Computed values

Within r²SCAN+SOC, Nb at the Ti position in Ti2WAl [Fm-3m] (1/16 substitution) is found to have a density of states N(E) averaged over approximately EF ± 0.4 eV of 0.585 states/eV per atom.
Within DFT-HSE06, a (11-20)-oriented surface of ordered Mg2IrGe0.5Si0.5 [P-6m2] (6.3 Å thick film) (remark: doubtful: it includes the strain energy of another functional's geometry) is found to have a surface energy of 1.40 J/m².
Within DFT-HSE06, the (110) surface of MgNb2Rh3 [P4/mmm] (4.1 Å film) (remark: doubtful) is found to have a density of states N(E) averaged over approximately EF ± 0.2 eV of 0.595 states/eV per atom.
Within DFT-r2SCAN, Ti2Ag5 [I4/mmm] is found to have a formation energy from the elements of -0.03 eV atom⁻¹.